First-principles data

Task: estimate the r²SCAN result for HfO2 (polar orthorhombic Pca2₁) doped with Fe on 12.5% of the cation sublattice and charge-balanced by vacancies on 3.12% of O sites (zero external stress, one Hf28Fe4O62 SQS supercell, one domain, index 1 for the long axis and 3 for the polar axis, pointing along P relative to fluorite) (remark: not checked against measurements).
Answer: piezoelectric modulus e33 -1.24 C m⁻², piezoelectric modulus e31 -1.76 C m⁻², piezoelectric modulus e32 -1.35 C m⁻², piezoelectric modulus e15 -0.20 C m⁻² and piezoelectric modulus e24 0.44 C m⁻²

Task: estimate the GGA-PBEsol result for polar orthorhombic (Pca21) HfO2 ((001) film at +1% biaxial strain, single domain, axis 1 the long one and 3 along the polarization as counted from fluorite) (remark: not checked against measurements).
Answer: piezoelectric modulus e33 -1.64 C m⁻², piezoelectric modulus e31 -2.04 C m⁻², piezoelectric modulus e32 -1.50 C m⁻², piezoelectric modulus e15 -0.37 C m⁻² and piezoelectric modulus e24 0.60 C m⁻²

Task: estimate the LDA result for AlN (wurtzite), Zr content 18.8% of cation sites, compensating cation vacancies 6.25% of cation sites (cell and ions relaxed to zero stress, one Al36Zr9N48 SQS cell, single ferroelectric domain) (remark: not checked against measurements).
Answer: piezoelectric modulus e33 2.20 C m⁻², piezoelectric modulus e31 -0.61 C m⁻², piezoelectric modulus e15 -0.33 C m⁻² and effective thin-film piezoelectric coefficient e31,f -1.71 C m⁻²

Q: What does GGA-PBEsol give for Hf0.5Zr0.5O2 (polar orthorhombic Pca2₁) doped with Ga on 6.25% of the cation sublattice and charge-balanced by vacancies on 1.56% of O sites (single-domain (001) epitaxial film at -3% in-plane biaxial strain, single Hf15Zr15Ga2O63 SQS, 1 ∥ long axis, 3 ∥ polarization defined relative to the fluorite phase) (remark: not checked against measurements; functionals disagree widely)?
A: The piezoelectric modulus e33 is 0.13 C m⁻².

Task: estimate the r²SCAN result for Pca21-phase Hf0.5Zr0.5O2 with magnesium on 3.12% of its cation sites, 1.56% of its O sites vacant to compensate and a further 3.12% vacant without compensation (zero external stress, one Zr16Hf15MgO61 SQS supercell, one domain, index 1 for the long axis and 3 for the polar axis, pointing along P relative to fluorite) (remark: not checked against measurements).
Answer: piezoelectric modulus e33 -1.14 C m⁻², piezoelectric modulus e31 -1.04 C m⁻², piezoelectric modulus e32 -1.19 C m⁻², piezoelectric modulus e15 -0.04 C m⁻² and piezoelectric modulus e24 0.90 C m⁻²

Task: estimate the LDA result for In-doped wurtzite Al0.75Sc0.25N with In on 2.08% of cation sites (cell and ions relaxed to zero stress, one Al35Sc12InN48 SQS cell, single ferroelectric domain) (remark: not checked against measurements).
Answer: piezoelectric modulus e33 2.38 C m⁻², piezoelectric modulus e31 -0.76 C m⁻², piezoelectric modulus e15 -0.31 C m⁻² and effective thin-film piezoelectric coefficient e31,f -2.13 C m⁻²

Task: estimate the r²SCAN result for Hf0.5Zr0.5O2 (polar orthorhombic Pca2₁) doped with Ba on 6.25% of the cation sublattice and charge-balanced by vacancies on 3.12% of O sites (single-domain (111) epitaxial film at -2% in-plane biaxial strain, single Hf15Zr15Ba2O62 SQS, 1 ∥ long axis, 3 ∥ polarization defined relative to the fluorite phase) (remark: not checked against measurements).
Answer: piezoelectric modulus e33 -2.14 C m⁻², piezoelectric modulus e31 -1.45 C m⁻², piezoelectric modulus e32 -2.53 C m⁻², piezoelectric modulus e15 -0.32 C m⁻² and piezoelectric modulus e24 0.56 C m⁻²

Task: estimate the r²SCAN result for La- and F-doped o-HfO2 (Pca2₁), La on 3.12% of cation sites and F on 1.56% of anion sites (zero external stress, one Hf31LaO63F SQS supercell, one domain, index 1 for the long axis and 3 for the polar axis, pointing along P relative to fluorite) (remark: not checked against measurements).
Answer: piezoelectric modulus e33 -1.31 C m⁻², piezoelectric modulus e31 -1.83 C m⁻², piezoelectric modulus e32 -1.40 C m⁻², piezoelectric modulus e15 -0.28 C m⁻² and piezoelectric modulus e24 0.62 C m⁻²

Task: estimate the r2SCAN+rVV10 result for polar orthorhombic (Pca21) Hf0.5Zr0.5O2 with La on 12.5% of the cation sites and W on 6.25% of the cation sites (stress-free, one quasi-random Hf13Zr13La4W2O64 cell, single domain, axis 1 the long one and 3 along the polarization as counted from fluorite) (remark: not checked against measurements).
Answer: piezoelectric modulus e33 -1.96 C m⁻², piezoelectric modulus e31 -2.16 C m⁻², piezoelectric modulus e32 -1.27 C m⁻², piezoelectric modulus e15 -0.24 C m⁻² and piezoelectric modulus e24 0.58 C m⁻²

Task: estimate the r2SCAN+rVV10 result for HfO2 (polar orthorhombic Pca2₁) doped with Sc on 6.25% of the cation sublattice and charge-balanced by vacancies on 1.56% of O sites (single-domain (111) epitaxial film at -1% in-plane biaxial strain, single Hf30Sc2O63 SQS, 1 ∥ long axis, 3 ∥ polarization defined relative to the fluorite phase) (remark: not checked against measurements).
Answer: piezoelectric modulus e33 -1.31 C m⁻², piezoelectric modulus e31 -1.12 C m⁻², piezoelectric modulus e32 -1.34 C m⁻², piezoelectric modulus e15 -0.14 C m⁻² and piezoelectric modulus e24 0.63 C m⁻²

Task: estimate the HSE06 result for wurtzite AlN with Be on 18.8% of the cation sites and compensating vacancies on 6.25% of the N sites (cell and ions relaxed to zero stress, one Al39Be9N45 SQS cell, single ferroelectric domain) (remark: not checked against measurements).
Answer: piezoelectric modulus e33 1.39 C m⁻², piezoelectric modulus e31 -0.50 C m⁻², piezoelectric modulus e15 -0.24 C m⁻² and effective thin-film piezoelectric coefficient e31,f -0.94 C m⁻²

Task: estimate the r²SCAN result for polar orthorhombic (Pca21) Hf0.5Zr0.5O2 (single-domain (111) epitaxial film at +2% in-plane biaxial strain, single Hf16Zr16O64 SQS, 1 ∥ long axis, 3 ∥ polarization defined relative to the fluorite phase) (remark: not checked against measurements).
Answer: piezoelectric modulus e33 -1.49 C m⁻², piezoelectric modulus e31 -3.02 C m⁻², piezoelectric modulus e32 -1.97 C m⁻², piezoelectric modulus e15 -0.52 C m⁻² and piezoelectric modulus e24 0.67 C m⁻²

Q: What does GGA-PBEsol give for wurtzite GaN co-doped with Zn (12.5% of cation sites) and Ti (12.5% of cation sites) (cell and ions relaxed to zero stress, one Ga36Zn6Ti6N48 SQS cell, single ferroelectric domain) (remark: not checked against measurements)?
A: The piezoelectric modulus e33 is 0.97 C m⁻², the piezoelectric modulus e31 is -0.45 C m⁻², the piezoelectric modulus e15 is -0.23 C m⁻² and the effective thin-film piezoelectric coefficient e31,f is -0.77 C m⁻².

Task: estimate the r²SCAN result for Hf0.5Zr0.5O2 (polar orthorhombic Pca2₁) doped with Ga on 12.5% of the cation sublattice and charge-balanced by vacancies on 3.12% of O sites (single-domain (001) epitaxial film at -2% in-plane biaxial strain, single Hf14Zr14Ga4O62 SQS, 1 ∥ long axis, 3 ∥ polarization defined relative to the fluorite phase) (remark: not checked against measurements).
Answer: piezoelectric modulus e33 -0.90 C m⁻², piezoelectric modulus e31 -1.22 C m⁻², piezoelectric modulus e32 -1.67 C m⁻², piezoelectric modulus e15 -0.09 C m⁻² and piezoelectric modulus e24 0.66 C m⁻²

Q: What does HSE06 give for HfO2:Te (Pca2₁, Te on 6.25% of cation sites) (zero external stress, one Hf30Te2O64 SQS supercell, one domain, index 1 for the long axis and 3 for the polar axis, pointing along P relative to fluorite) (remark: not checked against measurements)?
A: The piezoelectric modulus e33 is -0.95 C m⁻², the piezoelectric modulus e31 is -1.84 C m⁻², the piezoelectric modulus e32 is -1.20 C m⁻², the piezoelectric modulus e15 is -0.32 C m⁻² and the piezoelectric modulus e24 is 0.53 C m⁻².

Q: What does HSE06 give for wurtzite ZnO with Cd on 41.7% of the cation sites (stress-free, one quasi-random Zn28Cd20O48 cell, single domain) (remark: not checked against measurements)?
A: The piezoelectric modulus e33 is 1.27 C m⁻², the piezoelectric modulus e31 is -0.56 C m⁻², the piezoelectric modulus e15 is -0.45 C m⁻² and the effective thin-film piezoelectric coefficient e31,f is -1.29 C m⁻².